Calculated properties

We ran N12-SX on a (110) surface slab of AlNiLaMg (film thickness ~8 Å, plane indexed on the ordered lattice) and found that its computed energy gap is 0.0 eV. When Ag2SiTe3 (space group Cmc21) is calculated with DFT-HSE06, the computed energy gap is 1.3 eV. We ran rev-vdW-DF2 on the Cd$_{\mathrm{Sn}}$ defect (site 5 of 5) in Sn$_{5}$Ni$_{5}$NbZr$_{4}$ (space group No. 160) (site fraction 1/15) (remark: doubtful: it includes the strain energy of another functional's geometry) and found that its substitutional energy is 1.2 eV. When a (11-20) surface slab of LuFrSe$_{2}$ (thickness ≈ 8 Å, indices referred to the ordered cell, Cs substituted for the outermost Fr) is calculated with BEEF-vdW, the VBM depth below vacuum is 4.4 eV. We ran HSEsol on Ga$_{2}$Sc$_{6}$N(111) (space group No. 225) (10.0 Å thick film) and found that its computed energy gap is 0.0 eV. We ran DFT-PBEsol on the (001) surface of Nb3Ru (space group Cmcm) (4.5 Å film) and found that its density of states within about 0.2 eV of the Fermi energy is 1.308 states/eV per atom. We ran AM05 on In$_{2}$La$_{3}$Ge(10-10) (space group No. 164) (9.3 Å thick film) and found that its work function φ is 2.6 eV. We ran DFT-PBEsol on Co$_{4}$Pt$_{3}$CuO$_{8}$ (space group No. 166) (remark: doubtful) and found that its density of states within about 0.4 eV of the Fermi energy is 0.423 states/eV per atom.